Calculated properties

* formation of cyclo[C(CH2CH2)CHCHCHCH]* and OH* from adsorbed ethylcyclopentadienyl and O* on Mo(110): rev-vdW-DF2 (remark: this method missed its lab check) activation barrier from the separately adsorbed reactants 1.38 eV
* amorphous HfO2 with 6.7 OH per 100 Å² of surface, reaction [C6H6N]* + MoO2Cl2 → Cl* + [C6H6N]MoO2Cl at a full inhibitor layer of aniline (bound by aniline + OH* → C6H6N* + H2O; 4.2 per nm²), less one molecule per cell,, 1.19 nm² surface unit cell: HSE06-D3(BJ)//r²SCAN+rVV10 (remark: not checked against measurements; one patch of a glass that a learned potential made) reaction energy (from the separated reactants to the separated products) -0.23 eV
* InGaZnO4 [No. 10], interstitial Li (Li_i) diffusion, with its cations ordered, path: the lowest for long-range travel along one line, charge +1: PBEsol (remark: a rival form or path lies close; not checked against measurements) migration volume (positive if pressure raises the barrier) 2.5 Å³, slope of the migration barrier with tensile biaxial strain in the (001) plane 2 meV/%, slope of the migration barrier with tensile strain under uniaxial stress along [100] -36 meV/%
* isolated slab of 2 cation layers cleaved from bulk rutile TiO2 (P42/mnm) along the (100) plane, unpassivated: LDA on r²SCAN+rVV10 geometries (remark: not checked against measurements; the film left that phase as it relaxed, and what it became depends on the search) excess energy per surface area (mean of both faces, relative to the crystal) 0.971 J/m², magnitude of the difference between its faces' vacuum levels 0.00 eV
* NiSi2 [No. 225], Au-for-Ni substitution: r2SCAN (remark: not checked against measurements) relaxation volume 15.5 Å³, slope of the formation energy with tensile biaxial strain in the (001) plane -96 meV/%, slope of the formation energy with tensile strain under uniaxial stress along [100] -28 meV/%
* one Al atom filling a single Co vacancy 1.9 Å beneath the Co/Si-terminated (110) facet of CoSi2: rev-vdW-DF2 (remark: this method missed its lab check on pure metals; metastable, as the impurity lies lower away from the site) substitution energy (Al taken from solid Al, Co returned to ferromagnetic solid Co) 2.21 eV, segregation energy (from the like site 3.8 Å deep, negative if this site is favored) -0.15 eV
* Si adatom on Ru/Si-terminated Pnma Ru2Si(010), surface reconstruction not considered: RPBE (remark: the same calculation in r2SCAN missed its lab check on pure metals' adatoms; this ideal face wouldn't be stable in equilibrium) migration barrier (along [100]) 0.53 eV, migration barrier (across [100]) 1.43 eV
* amorphous ZrO2, one H2O molecule, at one cell's lowest site, centred 1.95 Å from the nearest atom of the undisturbed glass, closest contact H to O 1.36 Å: r²SCAN on r²SCAN+rVV10 geometries (remark: not checked against measurements; a learned potential made the glass; bonds of the glass change; for the intact gas, which may also react with the glass) solution energy (from the free gas, negative if bound) -0.03 eV
* β-Si3N4(0001) surface with OH and NH densities of 6.0 and 6.0 nm⁻², respectively, tetrakis(dimethylamido)molybdenum adsorbed, 1.50 nm² surface unit cell: transition-state theory on optB88-vdW//r²SCAN+rVV10 (remark: not checked against measurements; the slab has a lower form) Arrhenius activation energy of molecular desorption (250 °C) 0.97 eV, log10 of the rate constant of molecular desorption in s⁻¹ (150 °C) 6.2, log10 of the rate constant of molecular desorption in s⁻¹ (250 °C) 8.5, log10 of the rate constant of molecular desorption in s⁻¹ (350 °C) 10.0, log10 of the rate constant of molecular desorption in s⁻¹ (450 °C) 11.0
* H–Si(100)(2×1) with one Si–H bond per dimer atom, Ga atom (in Cl3Ga; bonded to 3 Cl, and to Si of the surface) of reacted GaCl3 (inserted into a surface Si-Si bond), θ = 0.85 nm⁻²: r²SCAN on r²SCAN+rVV10 geometries (remark: other products may be lower) Bader charge of Ga (ground state) 1.09 e, Bader charge of Ga (with the core hole, counting its charge) 1.07 e, adsorbate's gain of Bader electrons with the core hole (which overstates the charge transfer) 0.67
* pristine (0001) facet of α-phase Al2O3, surface Al atom (bonded to 3 O, and to C of the adsorbate; 0.6 Å above the adsorbate-free surface's top heavy atom; one of 2 alike) beside reacted AlEt3 (split into C2H5Al (on O) and 2 × C2H5 (on Al)), θ = 0.73 nm⁻²: r²SCAN on r²SCAN+rVV10 geometries (remark: other products may be lower) Bader charge of Al (ground state) 2.42 e, Bader charge of Al (with the core hole, counting its charge) 2.77 e
* bare TiN(100) slab, reaction AlMe3 → C3H8Al* + H* (by C-H scission, with the H going to the surface's N; AlMe3 = trimethylaluminium), 1.16 nm² surface unit cell: r²SCAN+rVV10 Bader charge of the reacting Ti atom at the transition state 1.87 e, Bader charge of the reacting N atom at the transition state -1.74 e, Bader charge of the reacting C atom at the transition state -1.13 e, Bader charge of the reacting H atom at the transition state 0.36 e
* argutite (GeO2), As-for-O substitution: DD-RSH-CAM (remark: this method missed its lab check on levels) zero phonon line (hole capture at charge -1) 4.54 eV, relaxation energy (hole capture at charge -1) 1.04 eV, mean phonon energy (hole capture at charge -1) 65 meV, lower bound on the Huang Rhys factor (hole capture at charge -1) 16.1, classical barrier to nonradiative capture (hole capture at charge -1) 2.94 eV, emission peak if radiative (hole capture at charge -1) 3.50 eV
* gaseous TiMeF2, name: difluoro(methyl)titanium: r²SCAN-D4//ωB97X-D3(BJ) (remark: not checked against measurements) vertical ionization energy 8.49 eV, adiabatic ionization energy 8.06 eV, vertical electron affinity 0.62 eV
* SF6 adsorbed on the Ru(0001)(2×2)-O surface with O in hcp hollows at 1/4 ML, coverage 0.99 per nm², reacted: split into SF3 (unbound) and 3 × F (on Ru), 3 S-F bonds opened: vdW-DF2 (remark: not checked against measurements; other products may be lower) reactive adsorption energy from the gas (negative if exothermic) -3.08 eV
* sphalerite-type AlN with B occupying 25% of the cation sublattice, 0 GPa, Al36B12N48 quasirandom supercell, single configuration: r²SCAN+rVV10 effective coordination number of Al 4.0, mean bond length of Al 1.869 Å, effective coordination number of B 3.9, mean bond length of B 1.646 Å, effective coordination number of N 3.6, mean bond length of N 1.783 Å
* amorphous indium-gallium oxide (1:5 In:Ga), O atom (bonded to 3 Ga; 3.44 Å from the defect) at interstitial H (charge -1; as a hydroxyl; nearest metals Ga at 2.6 Å, Ga at 2.6 Å, Ga at 2.7 Å, Ga at 2.8 Å and Ga at 2.8 Å): HSE06 on r²SCAN geometries (remark: such values missed their lab check; a learned potential made the glass; metals trap two of the electrons, and in HSE06 such forms are almost never as stable as charge +1; includes a lasting rearrangement of the glass) quadrupole coupling C_Q of ¹⁷O 6.95 MHz
* gas-phase reaction MoF5 + SiH4 → MoHF4 + SiH3F: PBE0-D3(BJ) magnitude of the transition state's imaginary frequency 289 cm-1, Si-H distance in the transition state (breaking bond) 1.723 Å, Mo-F distance in the transition state (breaking bond) 2.040 Å, Mo-H distance in the transition state (forming bond) 1.828 Å, F-Si distance in the transition state (forming bond) 1.887 Å
* P21/m AuAl(010) with a flat, clean surface, 160 Å² surface cell, cell with β = 92°: LAK + Boltzmann transport (remark: the same calculation in r2SCAN missed its lab check on pure metals) diffuseness 1 - p of electron scattering (share of drift momentum lost, 0 if specular) 0.234, added resistivity times thickness per surface of a thick film (averaged over current directions) 4.78 μΩ cm nm, added resistivity times thickness per surface of a thick film (current along [100]) 7.07 μΩ cm nm, added resistivity times thickness per surface of a thick film (current perpendicular to [100]) 2.52 μΩ cm nm, diffuseness 1 - p of electron scattering (share of drift momentum lost, 0 if specular) (before relaxation) 0.229, added resistivity times thickness per surface of a thick film (if it were fully diffuse) 20.40 μΩ cm nm
* neutral Ar atom interacting with a neutral Bi atom in vacuum, different orbitals for different spins, lowest state found: scalar-relativistic Hartree-Fock (remark: unlike r2SCAN's) net number of unpaired spins (0.6 Å apart) 5, net number of unpaired spins (2.4 Å apart) 3
* SiOₓ glass (x = 1.75, simulated as Si40O70), reaction Si-O + H2O → Si-OH + H-O of one molecule with one Si-O bond, pre-reaction complex at a representative 1.62 Å Si–O bond, attacked Si coordinated by 4 O, leaving O by 2 Si at 125° to that bond: r²SCAN+rVV10 (remark: the glass is a bond-switching model) Bader charge of the attacked Si 3.26 e, Bader charge of the leaving O -1.63 e, Bader charge of the molecule's O -1.23 e, Bader charge of the transferred H 0.63 e
* CH3C(CH)OH(ads) → CH3C(C)OH(ads) + H(ads) on the Rh(211) surface: r²SCAN+rVV10//rev-vdW-DF2 (remark: the same calculation in rev-vdW-DF2 missed its lab check; the slab's lower magnetic state isn't used) activation barrier from the adsorbed reactant 0.46 eV
* hybrid organosilica glass (SiCOH) with CH2 substituted for one in four bridging oxygens (simulation cell Si32C16O48H32), one NH3 molecule, lowest-energy interstitial site of one cell, centre 2.53 Å from the nearest pristine host atom, shortest contact with the host H···O 2.44 Å, static configuration: r²SCAN+rVV10 (remark: the glass is a bond-switching model) harmonic wavenumber of the guest with the glass held still (highest mode) 3560 cm-1, harmonic wavenumber of the guest with the glass held still (2nd highest mode) 3550 cm-1, harmonic wavenumber of the guest with the glass held still (3rd highest mode) 3430 cm-1, harmonic wavenumber of the guest with the glass held still (4th highest mode) 1640 cm-1, harmonic wavenumber of the guest with the glass held still (5th highest mode) 1630 cm-1, harmonic wavenumber of the guest with the glass held still (6th highest mode) 1040 cm-1
* SiO2(101) (α-cristobalite, single SiOH: 4.9 nm⁻²), C atom (in a molecule with no bond to the surface; bonded to 3 H and C) of intact adsorbed butanal, θ = 0.61 nm⁻²: PBEsol ΔSCF on r²SCAN+rVV10 geometries (remark: not checked against measurements; at best metastable, as a reacted form is lower) core-level C 1s binding-energy shift (relative to C bonded to 3 H and C in gaseous butanal) -0.40 eV
* product complex of the gas-phase ligand exchange Rh(acac)(cod) + BH3 → RhH(cod) + BH2OC(CH3)(CHC(CH3)(O)), singlet; acac: acetylacetonate, cod: 1,5-cyclooctadiene: ωB97X-D3(BJ) Rh-O distance (bond that the reaction breaks) 2.79 Å, Rh-O Mayer bond order (bond that the reaction breaks) 0.00, B-H distance (bond that the reaction breaks) 2.99 Å, B-H Mayer bond order (bond that the reaction breaks) 0.00, Rh-H distance (bond that the reaction forms) 1.55 Å, Rh-H Mayer bond order (bond that the reaction forms) 0.82
* VSi2 [No. 180], P in an interstitial position: r2SCAN (remark: not checked against measurements) formation energy relative to that of P's most stable site (extreme V-rich limit, where a native defect costs no energy) 4.87 eV, formation energy relative to that of P's most stable site (extreme Si-rich limit, where a native defect costs no energy) 3.12 eV, formation energy relative to that of P's most stable site (chemical potentials midway between their two extremes) 3.99 eV
* bare Pt(111), one impact of a neutral 14.3 eV Xe atom, incident at 45° from the normal, on a line that passes 0.94 Å from Pt at the top and 1.90 Å from Pt at the top, slab at 0 K: r²SCAN molecular dynamics (remark: one trajectory, not a mean) kinetic energy of the atoms that stay (at the run's end, after 338 fs) 2.45 eV, gain in potential energy (at the run's end, after 338 fs) 1.64 eV, energy carried off by the damping that stands for the surrounding solid (at the run's end, after 338 fs) 2.65 eV
* rutile TiO2 with 4 F for O and 1 Ti vacancy in 16 formula units, lowest arrangement found, stress-free, space group P1: HSE06 on r²SCAN+rVV10 geometries (remark: not checked against measurements) calculated band gap 3.6 eV
* Ag [No. 225], N in an interstitial position: PBEsol (remark: not checked against measurements) formation energy relative to that of N's most stable site 0.00 eV
* L21 Ni2TaAl: r²SCAN + spin-orbit coupling + Boltzmann transport (remark: the same calculation in r2SCAN missed its lab check; the lattice has imaginary phonons at 295 K in one or more functionals; the mean free path is too short for Boltzmann transport to be reliable) phonon-limited resistivity at 673 K 146 μΩ cm
* wurtzite ZnO, defect pair of a Cu-for-Zn substitution and the Zn vacancy, charge -2, spin 1/2, about Cs symmetry, nucleus: Zn with 4 O at 1.94 to 1.97 Å, 3.29 Å from the atom with the most spin: PBEsol on HSE06 geometries (remark: the isotropic part lacks core polarization) isotropic ⁶⁷Zn hyperfine coupling a -1.70 MHz, axial ⁶⁷Zn hyperfine coupling b (A∥ = a + 2b) 0.19 MHz
* wurtzite MgO with 4 Be for Mg in 16 formula units, one quasi-random realization, no residual stress: HSE06 on r²SCAN+rVV10 geometries (remark: not checked against measurements; the wurtzite cell's phonons weren't tested) energy relative to the rock-salt phase 4.0 meV per formula unit